{"compound": "MgZn5O6", "space_group": "P-3m1", "method": "MACE-MPA-0 (machine-learned potential)", "bulk modulus [GPa]": 175}
{"compound": "C4Nb7Mo", "space_group": "P3m1, #156", "method": "PET-MAD-S 1.6 (machine-learned potential)", "bulk modulus [GPa]": 210}
{"compound": "BaSrNi2Si2", "space_group": "P4mm, #99", "method": "HSE", "bulk modulus [GPa]": 30}
{"compound": "ZrRhBi", "space_group": "F-43m", "method": "BLYP", "bulk modulus [GPa]": 110}
{"compound": "CuCdHgAs2O8", "space_group": "P1", "method": "SevenNet-l3i5 (machine-learned potential)", "bulk modulus [GPa]": 50}
{"compound": "RhNi2AgAl4", "space_group": "P4/mmm, #123", "method": "GGA-PBEsol", "bulk modulus [GPa]": 161}
{"compound": "CsHBrI", "space_group": "Pm, #6", "method": "DFT-LDA", "bulk modulus [GPa]": 11}
{"compound": "Hg2Zn2SeS3", "space_group": "C2, #5", "method": "Stillinger-Weber (force field)", "bulk modulus [GPa]": 72}
{"compound": "cotunnite-type CaF2", "method": "GGA-PBEsol", "bulk modulus [GPa]": 78, "lab value": "bulk modulus = 74 GPa (α-PbCl2 type, high-pressure phase, zero-pressure value from equation of state, bulk material)"}
{"compound": "Ta3In", "space_group": "P4/mmm, #123", "method": "PET-MAD-S 1.6 (machine-learned potential)", "bulk modulus [GPa]": 143}
{"compound": "CuAl", "space_group": "Pmmn, #59", "method": "GGA-PBEsol", "bulk modulus [GPa]": 121}
{"compound": "La2RhAuC", "space_group": "P4/mmm, #123", "method": "PET-MAD-S 1.6 (machine-learned potential)", "bulk modulus [GPa]": 101}
{"compound": "NbMoSi", "space_group": "P-62m, #189", "method": "GGA-PBEsol", "bulk modulus [GPa]": 233}
{"compound": "Zr8LiPdAg2", "space_group": "I4/mmm, #139", "method": "GGA-PBEsol", "bulk modulus [GPa]": 107}
{"compound": "NbWSi2C4", "space_group": "P3m1", "method": "GGA-PBEsol", "bulk modulus [GPa]": 222}
{"compound": "Al8Sb5As3", "space_group": "R3, #146", "method": "GGA-PBEsol", "bulk modulus [GPa]": 57}